{"compound": "RhCaGe", "space_group": "P4/nmm, No. 129", "method": "r2SCAN", "unscreened Drude plasma energy [eV]": 3.69, "minimum unscreened ħω_p over polarizations [eV]": 3.55, "lowest plasmon excitation energy [eV]": 14.21, "fraction of incident sunlight absorbed by an opaque specimen [%]": 50, "visible light transmittance of a 10 nm film [%]": 28, "energy width ΔE of the hyperbolic window [eV]": 0.00}
{"compound": "CuZnAl", "space_group": "Imm2", "method": "r2SCAN", "unscreened Drude plasma energy [eV]": 7.52, "minimum unscreened ħω_p over polarizations [eV]": 4.56, "lowest plasmon excitation energy [eV]": 15.81, "Q_LSP (−ε′/ε″) at 633 nm": 0.84, "fraction of incident sunlight absorbed by an opaque specimen [%]": 23, "visible light transmittance of a 10 nm film [%]": 17}
{"compound": "Ba2Au3GaSn4", "space_group": "P-4m2", "method": "r2SCAN", "unscreened Drude plasma energy [eV]": 4.25, "minimum unscreened ħω_p over polarizations [eV]": 2.56, "lowest plasmon excitation energy [eV]": 11.31, "Q_LSP (−ε′/ε″) at 633 nm": 0.08, "fraction of incident sunlight absorbed by an opaque specimen [%]": 40, "visible light transmittance of a 10 nm film [%]": 28}
{"compound": "NbHfGeC", "space_group": "P-3m1, No. 164", "method": "r2SCAN", "unscreened Drude plasma energy [eV]": 4.27, "minimum unscreened ħω_p over polarizations [eV]": 3.24, "lowest plasmon excitation energy [eV]": 20.50, "fraction of incident sunlight absorbed by an opaque specimen [%]": 44, "visible light transmittance of a 10 nm film [%]": 23, "energy width ΔE of the hyperbolic window [eV]": 0.00}
{"compound": "RhPdCu6", "space_group": "P4/mmm", "method": "r2SCAN", "unscreened Drude plasma energy [eV]": 5.45, "Q_LSP (−ε′/ε″) at 633 nm": 0.47, "fraction of incident sunlight absorbed by an opaque specimen [%]": 33, "visible light transmittance of a 10 nm film [%]": 26, "energy width ΔE of the hyperbolic window [eV]": 0.00, "mean imaginary part of the interband dielectric function from 800 to 2500 nm": 31}
{"compound": "Zr6MoIn5", "space_group": "P2/m", "method": "r2SCAN", "unscreened Drude plasma energy [eV]": 2.53, "minimum unscreened ħω_p over polarizations [eV]": 2.43, "lowest plasmon excitation energy [eV]": 14.53, "fraction of incident sunlight absorbed by an opaque specimen [%]": 44, "visible light transmittance of a 10 nm film [%]": 20, "energy width ΔE of the hyperbolic window [eV]": 0.00}
{"compound": "Au2AgSiTe4", "space_group": "I-42m, No. 121", "method": "r2SCAN+rVV10", "unscreened Drude plasma energy [eV]": 2.88, "minimum unscreened ħω_p over polarizations [eV]": 2.74, "lowest plasmon excitation energy [eV]": 13.00, "fraction of incident sunlight absorbed by an opaque specimen [%]": 66, "visible light transmittance of a 10 nm film [%]": 54, "energy width ΔE of the hyperbolic window [eV]": 0.00}
{"compound": "MgLa3N", "space_group": "Cmmm, No. 65", "method": "r2SCAN+rVV10", "unscreened Drude plasma energy [eV]": 2.93, "minimum unscreened ħω_p over polarizations [eV]": 2.47, "lowest plasmon excitation energy [eV]": 10.92, "Q_LSP (−ε′/ε″) at 633 nm": 0.53, "fraction of incident sunlight absorbed by an opaque specimen [%]": 41, "visible light transmittance of a 10 nm film [%]": 36}
{"compound": "NiSmAs", "space_group": "P-6m2, No. 187", "method": "r2SCAN", "unscreened Drude plasma energy [eV]": 3.53, "minimum unscreened ħω_p over polarizations [eV]": 3.31, "lowest plasmon excitation energy [eV]": 15.63, "Q_LSP (−ε′/ε″) at 633 nm": 0.13, "fraction of incident sunlight absorbed by an opaque specimen [%]": 55, "visible light transmittance of a 10 nm film [%]": 49}
{"compound": "YbCeSe3", "space_group": "Cmcm, No. 63", "method": "r2SCAN+rVV10", "unscreened Drude plasma energy [eV]": 0.45, "lowest plasmon excitation energy [eV]": 16.30, "fraction of incident sunlight absorbed by an opaque specimen [%]": 74, "visible light transmittance of a 10 nm film [%]": 60, "mean imaginary part of the interband dielectric function from 800 to 2500 nm": 3.5}
{"compound": "AlAg6Sr12", "space_group": "Im-3, No. 204", "method": "r2SCAN", "unscreened Drude plasma energy [eV]": 1.74, "lowest plasmon excitation energy [eV]": 4.60, "photon-energy span of the clear window above the plasmon [eV]": 0.00, "Q_LSP (−ε′/ε″) at 633 nm": 0.57, "fraction of incident sunlight absorbed by an opaque specimen [%]": 38, "visible light transmittance of a 10 nm film [%]": 43}
{"compound": "Nb3TaHf", "space_group": "Cmcm, No. 63", "method": "r2SCAN", "unscreened Drude plasma energy [eV]": 6.18, "minimum unscreened ħω_p over polarizations [eV]": 4.86, "lowest plasmon excitation energy [eV]": 13.20, "Q_LSP (−ε′/ε″) at 633 nm": 0.67, "fraction of incident sunlight absorbed by an opaque specimen [%]": 31, "visible light transmittance of a 10 nm film [%]": 37}
{"compound": "In2AuPd3Ca2", "space_group": "P3m1, No. 156", "method": "r2SCAN", "unscreened Drude plasma energy [eV]": 5.58, "minimum unscreened ħω_p over polarizations [eV]": 4.29, "lowest plasmon excitation energy [eV]": 10.56, "Q_LSP (−ε′/ε″) at 633 nm": 1.0, "fraction of incident sunlight absorbed by an opaque specimen [%]": 30, "visible light transmittance of a 10 nm film [%]": 46}
{"compound": "Ga3Pd3Sc", "space_group": "R-3, No. 148", "method": "r2SCAN", "unscreened Drude plasma energy [eV]": 2.99, "minimum unscreened ħω_p over polarizations [eV]": 2.91, "lowest plasmon excitation energy [eV]": 12.15, "Q_LSP (−ε′/ε″) at 633 nm": 0.07, "fraction of incident sunlight absorbed by an opaque specimen [%]": 41, "visible light transmittance of a 10 nm film [%]": 19}
{"compound": "CaIrInSn", "space_group": "C2/m", "method": "r2SCAN", "unscreened Drude plasma energy [eV]": 4.47, "minimum unscreened ħω_p over polarizations [eV]": 3.37, "lowest plasmon excitation energy [eV]": 13.29, "fraction of incident sunlight absorbed by an opaque specimen [%]": 45, "visible light transmittance of a 10 nm film [%]": 32, "energy width ΔE of the hyperbolic window [eV]": 0.00}
{"compound": "AgCu3", "space_group": "P4/mmm, No. 123", "method": "r2SCAN", "unscreened Drude plasma energy [eV]": 8.72, "minimum unscreened ħω_p over polarizations [eV]": 8.39, "Q_LSP (−ε′/ε″) at 633 nm": 1.9, "fraction of incident sunlight absorbed by an opaque specimen [%]": 18, "visible light transmittance of a 10 nm film [%]": 43, "energy width ΔE of the hyperbolic window [eV]": 0.00}
{"compound": "Zr4AlSe8", "space_group": "F-43m, No. 216", "method": "r2SCAN", "unscreened Drude plasma energy [eV]": 1.78, "lowest plasmon excitation energy [eV]": 18.71, "fraction of incident sunlight absorbed by an opaque specimen [%]": 71, "visible light transmittance of a 10 nm film [%]": 52, "mean imaginary part of the interband dielectric function from 800 to 2500 nm": 6.5}
{"compound": "Sn4Rh4Mg3", "space_group": "Immm, No. 71", "method": "r2SCAN", "unscreened Drude plasma energy [eV]": 3.60, "minimum unscreened ħω_p over polarizations [eV]": 3.21, "lowest plasmon excitation energy [eV]": 15.68, "Q_LSP (−ε′/ε″) at 633 nm": 0.05, "fraction of incident sunlight absorbed by an opaque specimen [%]": 42, "visible light transmittance of a 10 nm film [%]": 28}
{"compound": "Ga5MoHf2", "space_group": "I4/mmm, No. 139", "method": "r2SCAN", "unscreened Drude plasma energy [eV]": 5.07, "minimum unscreened ħω_p over polarizations [eV]": 4.21, "lowest plasmon excitation energy [eV]": 16.49, "Q_LSP (−ε′/ε″) at 633 nm": 0.10, "fraction of incident sunlight absorbed by an opaque specimen [%]": 38, "visible light transmittance of a 10 nm film [%]": 21}
{"compound": "Pt2Sc2Ca", "space_group": "I4/mmm, No. 139", "method": "r2SCAN", "unscreened Drude plasma energy [eV]": 3.47, "minimum unscreened ħω_p over polarizations [eV]": 3.19, "lowest plasmon excitation energy [eV]": 10.93, "Q_LSP (−ε′/ε″) at 633 nm": 0.25, "fraction of incident sunlight absorbed by an opaque specimen [%]": 48, "visible light transmittance of a 10 nm film [%]": 39}
{"compound": "InPt2Pd4", "space_group": "C2/m, No. 12", "method": "r2SCAN", "unscreened Drude plasma energy [eV]": 3.93, "minimum unscreened ħω_p over polarizations [eV]": 3.78, "Q_LSP (−ε′/ε″) at 633 nm": 0.72, "fraction of incident sunlight absorbed by an opaque specimen [%]": 28, "visible light transmittance of a 10 nm film [%]": 23, "energy width ΔE of the hyperbolic window [eV]": 0.00}
{"compound": "SnGaIn4", "space_group": "P4/mmm, No. 123", "method": "r2SCAN", "unscreened Drude plasma energy [eV]": 9.80, "minimum unscreened ħω_p over polarizations [eV]": 9.59, "lowest plasmon excitation energy [eV]": 11.81, "Q_LSP (−ε′/ε″) at 633 nm": 2.1, "fraction of incident sunlight absorbed by an opaque specimen [%]": 10, "visible light transmittance of a 10 nm film [%]": 13}
{"compound": "PtRh2Mg8", "space_group": "C2/m, No. 12", "method": "r2SCAN", "unscreened Drude plasma energy [eV]": 4.89, "minimum unscreened ħω_p over polarizations [eV]": 4.70, "lowest plasmon excitation energy [eV]": 13.26, "Q_LSP (−ε′/ε″) at 633 nm": 0.47, "fraction of incident sunlight absorbed by an opaque specimen [%]": 34, "visible light transmittance of a 10 nm film [%]": 31}
{"compound": "La12AlSi5", "space_group": "Immm", "method": "r2SCAN", "unscreened Drude plasma energy [eV]": 1.50, "minimum unscreened ħω_p over polarizations [eV]": 1.32, "lowest plasmon excitation energy [eV]": 12.16, "Q_LSP (−ε′/ε″) at 633 nm": 0.12, "fraction of incident sunlight absorbed by an opaque specimen [%]": 42, "visible light transmittance of a 10 nm film [%]": 24}
{"compound": "Au4Ag4Sb", "space_group": "I4/mmm, No. 139", "method": "r2SCAN", "unscreened Drude plasma energy [eV]": 5.98, "Q_LSP (−ε′/ε″) at 633 nm": 0.94, "fraction of incident sunlight absorbed by an opaque specimen [%]": 28, "visible light transmittance of a 10 nm film [%]": 28, "energy width ΔE of the hyperbolic window [eV]": 0.00, "mean imaginary part of the interband dielectric function from 800 to 2500 nm": 45}
{"compound": "Ga3ZnY3Ge2", "space_group": "P-62m, No. 189", "method": "r2SCAN", "unscreened Drude plasma energy [eV]": 2.90, "lowest plasmon excitation energy [eV]": 14.68, "fraction of incident sunlight absorbed by an opaque specimen [%]": 41, "visible light transmittance of a 10 nm film [%]": 17, "energy width ΔE of the hyperbolic window [eV]": 0.00, "mean imaginary part of the interband dielectric function from 800 to 2500 nm": 38}
{"compound": "Ga7Ag2La3", "space_group": "R-3m, No. 166", "method": "r2SCAN", "unscreened Drude plasma energy [eV]": 3.58, "minimum unscreened ħω_p over polarizations [eV]": 3.16, "lowest plasmon excitation energy [eV]": 12.79, "Q_LSP (−ε′/ε″) at 633 nm": 0.11, "fraction of incident sunlight absorbed by an opaque specimen [%]": 37, "visible light transmittance of a 10 nm film [%]": 14}
{"compound": "GaZn2Mg3Y3", "space_group": "P-62m, No. 189", "method": "r2SCAN", "unscreened Drude plasma energy [eV]": 3.09, "minimum unscreened ħω_p over polarizations [eV]": 2.66, "lowest plasmon excitation energy [eV]": 12.52, "Q_LSP (−ε′/ε″) at 633 nm": 0.32, "fraction of incident sunlight absorbed by an opaque specimen [%]": 39, "visible light transmittance of a 10 nm film [%]": 25}
{"compound": "Bi3PdSr2", "space_group": "Pmm2, No. 25", "method": "r2SCAN+rVV10", "unscreened Drude plasma energy [eV]": 2.90, "minimum unscreened ħω_p over polarizations [eV]": 2.41, "lowest plasmon excitation energy [eV]": 10.35, "Q_LSP (−ε′/ε″) at 633 nm": 0.11, "fraction of incident sunlight absorbed by an opaque specimen [%]": 51, "visible light transmittance of a 10 nm film [%]": 32}
{"compound": "Pd3NiGe2", "space_group": "Ibam, No. 72", "method": "r2SCAN", "unscreened Drude plasma energy [eV]": 3.15, "minimum unscreened ħω_p over polarizations [eV]": 2.91, "lowest plasmon excitation energy [eV]": 16.51, "Q_LSP (−ε′/ε″) at 633 nm": 0.22, "fraction of incident sunlight absorbed by an opaque specimen [%]": 42, "visible light transmittance of a 10 nm film [%]": 26}
{"compound": "Ga4Pt4Sr3", "space_group": "I-43m, No. 217", "method": "r2SCAN", "unscreened Drude plasma energy [eV]": 2.42, "lowest plasmon excitation energy [eV]": 12.23, "Q_LSP (−ε′/ε″) at 633 nm": 0.30, "fraction of incident sunlight absorbed by an opaque specimen [%]": 43, "visible light transmittance of a 10 nm film [%]": 44, "mean imaginary part of the interband dielectric function from 800 to 2500 nm": 44}
{"compound": "Al3Au6La2", "space_group": "R-3c, No. 167", "method": "r2SCAN", "unscreened Drude plasma energy [eV]": 2.50, "minimum unscreened ħω_p over polarizations [eV]": 2.32, "lowest plasmon excitation energy [eV]": 11.90, "Q_LSP (−ε′/ε″) at 633 nm": 0.16, "fraction of incident sunlight absorbed by an opaque specimen [%]": 40, "visible light transmittance of a 10 nm film [%]": 28}